hafnium zinc oxide (Hf₃ZnO) in Cmcm was studied in DFT-HSE06, where its energy of formation equals -1.14 eV per atom. magnesium mercury zinc telluride (MgHg₂ZnTe₄) in R3m (R3m ordering, 30% unlike pairs) was studied in PET-MAD-S 1.6+D3(BJ) (machine-learned potential), where its energy relative to the R3m order with 40% unlike pairs equals 0.658 meV/atom. Within mBEEF, calcium cadmium zinc silicide (CaCdZnSi₂) in I4̄m2 is found to have a density of states within about 0.2 eV of the Fermi level of 0.198 states/eV per atom. AlTi₄C₂Te in P6̄m2 was studied in DFT (LDA), where its volume equals 13.9 Å³ per atom. Within PBEsol+D3(BJ), AgBC₄N₄ in P4̄3m is found to have a mean electron mass of 2.82 electron masses. Within MACE-MPA-0 (machine-learned potential), PNO in Cc is found to have a shear modulus (Hill average) of 45.61 GPa, a Young's modulus (Hill average) of 103.8 GPa, a Poisson's ratio (Hill average) of 0.138, a longitudinal speed of sound in a polycrystal of 6.531 km/s, a transverse speed of sound in a polycrystal of 4.233 km/s and an elastic Debye temperature of 584.1 K. Within r²SCAN+D3(BJ), Sn₆H₁₆O₄P₂ in P1̄ is found to have a hole mass (harmonic mean over directions) of 1.365 m_e. vanadium antimonide (V₂Sb) in I4/mmm was studied in DFT-PBEsol, where its density of states within about 0.2 eV of the Fermi level equals 0.945 states/eV per atom and its mean Fermi velocity equals 3.093 10⁵ m/s.